First-principles data

Compound	Space group	Functional	Enthalpy of formation [eV atom⁻¹]
MoZrN2	P-6m2	DFT (PBEsol)	-1.1